strontium magnesium arsenide (Sr2MgAs2) (Ibam)
functional: r²SCAN with spin–orbit coupling
valence-band spin splitting: 0.00 meV
spin-splitting coefficient α_VB: 0.00 eV Å
conduction-band spin splitting Δ_c: 0.00 meV
spin-splitting parameter α of the conduction band: 0.00 eV Å

C5H6N4OS (C2/c)
functional: r²SCAN with spin–orbit coupling
valence-band spin splitting: 0.00 meV
spin-splitting coefficient α_VB: 0.00 eV Å
conduction-band spin splitting Δ_c: 0.00 meV
spin-splitting parameter α of the conduction band: 0.00 eV Å

SbOF (Pbca)
functional: r²SCAN with spin–orbit coupling
valence-band spin splitting: 0.00 meV
spin-splitting coefficient α_VB: 0.00 eV Å
conduction-band spin splitting Δ_c: 0.00 meV
spin-splitting parameter α of the conduction band: 0.00 eV Å

potassium silver sulfide (KAgS2) (C2/c)
functional: r²SCAN with spin–orbit coupling
valence-band spin splitting: 0.00 meV
spin-splitting coefficient α_VB: 0.00 eV Å
conduction-band spin splitting Δ_c: 0.00 meV
spin-splitting parameter α of the conduction band: 0.00 eV Å

B6O (Cmcm)
functional: r²SCAN with spin–orbit coupling
valence-band spin splitting: 0.00 meV
spin-splitting coefficient α_VB: 0.00 eV Å
conduction-band spin splitting Δ_c: 0.00 meV
spin-splitting parameter α of the conduction band: 0.00 eV Å

beryllium sulfide (BeS) (P-3m1)
functional: r²SCAN with spin–orbit coupling
valence-band spin splitting: 0.00 meV
spin-splitting coefficient α_VB: 0.00 eV Å
conduction-band spin splitting Δ_c: 0.00 meV
spin-splitting parameter α of the conduction band: 0.00 eV Å

yellow-phase RbSnI3 (Pnma)
functional: r²SCAN with spin–orbit coupling
valence-band spin splitting: 0.00 meV
spin-splitting coefficient α_VB: 0.00 eV Å
conduction-band spin splitting Δ_c: 0.00 meV
spin-splitting parameter α of the conduction band: 0.00 eV Å

lithium strontium magnesium chloride (Li2SrMgCl6) (R3)
functional: r²SCAN with spin–orbit coupling
valence-band spin splitting: 0.00 meV
conduction-band spin splitting Δ_c: 0.00 meV

cesium lithium titanium sulfide (CsLiTiS3) (Cmcm)
functional: r²SCAN with spin–orbit coupling
valence-band spin splitting: 0.00 meV
spin-splitting coefficient α_VB: 0.00 eV Å
conduction-band spin splitting Δ_c: 0.00 meV
spin-splitting parameter α of the conduction band: 0.00 eV Å

C10H11N3O2 (P-1)
functional: r²SCAN with spin–orbit coupling
valence-band spin splitting: 0.00 meV
spin-splitting coefficient α_VB: 0.00 eV Å
conduction-band spin splitting Δ_c: 0.00 meV
spin-splitting parameter α of the conduction band: 0.00 eV Å

BaAgInF6 (P312)
functional: r²SCAN with spin–orbit coupling
valence-band spin splitting: 57 meV
conduction-band spin splitting Δ_c: 0.00 meV

strontium zinc fluoride (SrZnF4) (Cmc2_1)
functional: r²SCAN with spin–orbit coupling
valence-band spin splitting: 0.00 meV
conduction-band spin splitting Δ_c: 0.00 meV

potassium mercury fluoride (KHgF2) (Pm)
functional: r²SCAN with spin–orbit coupling
valence-band spin splitting: 3 meV
conduction-band spin splitting Δ_c: 0.00 meV

CsRbGeI4 (I4mm)
functional: r²SCAN with spin–orbit coupling
valence-band spin splitting: 0.00 meV
spin-splitting coefficient α_VB: 0.18 eV Å
conduction-band spin splitting Δ_c: 0.00 meV
spin-splitting parameter α of the conduction band: 0.11 eV Å

InNpO4(OH)2 (P-1)
functional: r²SCAN with spin–orbit coupling
valence-band spin splitting: 0.00 meV
spin-splitting coefficient α_VB: 0.00 eV Å
conduction-band spin splitting Δ_c: 0.00 meV
spin-splitting parameter α of the conduction band: 0.00 eV Å

C10H15N3O5 (P2_1)
functional: r²SCAN with spin–orbit coupling
valence-band spin splitting: 0.00 meV
conduction-band spin splitting Δ_c: 0.00 meV

Mg2Al2Se5 (P-3m1)
functional: r²SCAN with spin–orbit coupling
valence-band spin splitting: 0.00 meV
spin-splitting coefficient α_VB: 0.00 eV Å
conduction-band spin splitting Δ_c: 0.00 meV
spin-splitting parameter α of the conduction band: 0.00 eV Å

BaZn2P2 (P-3m1)
functional: r²SCAN with spin–orbit coupling
valence-band spin splitting: 0.00 meV
spin-splitting coefficient α_VB: 0.00 eV Å
conduction-band spin splitting Δ_c: 0.00 meV
spin-splitting parameter α of the conduction band: 0.00 eV Å

thallium cadmium tin selenide (Tl2CdSnSe4) (I-42m)
functional: r²SCAN with spin–orbit coupling
valence-band spin splitting: 0.00 meV
conduction-band spin splitting Δ_c: 0.00 meV

magnesium zinc telluride (MgZn4Te5) (P3m1)
functional: r²SCAN with spin–orbit coupling
valence-band spin splitting: 0.00 meV
conduction-band spin splitting Δ_c: 0.00 meV
spin-splitting parameter α of the conduction band: 0.17 eV Å

Cs8H3Br4Cl (R-3m)
functional: r²SCAN with spin–orbit coupling
valence-band spin splitting: 0.00 meV
spin-splitting coefficient α_VB: 0.00 eV Å
conduction-band spin splitting Δ_c: 0.00 meV
spin-splitting parameter α of the conduction band: 0.00 eV Å

titanium cobalt rhodium arsenide (Ti2CoRhAs2) (Pm)
functional: r²SCAN with spin–orbit coupling
valence-band spin splitting: 0.00 meV
conduction-band spin splitting Δ_c: 2 meV

calcium niobium nitride (Ca2NbN3) (C2/c)
functional: r²SCAN with spin–orbit coupling
valence-band spin splitting: 0.00 meV
spin-splitting coefficient α_VB: 0.00 eV Å
conduction-band spin splitting Δ_c: 0.00 meV
spin-splitting parameter α of the conduction band: 0.00 eV Å

cesium rubidium lithium oxide (CsRb2LiO2) (Pnnm)
functional: r²SCAN with spin–orbit coupling
valence-band spin splitting: 0.00 meV
spin-splitting coefficient α_VB: 0.00 eV Å
conduction-band spin splitting Δ_c: 0.00 meV
spin-splitting parameter α of the conduction band: 0.00 eV Å